{"formula": "cubic ferrous disulfide", "case": "no spin", "xc": "r2SCAN", "crystallographic density Dx [g/cm^3]": 5.05, "E_coh [eV/atom]": 4.03, "measured": "FeS2 (Pa-3): cohesive energy = 1152.1 kJ/mol (standard enthalpy of atomisation at 298 K); FeS2 (pyrite, Pa-3): density = 5 g/cm³ (specific gravity)"}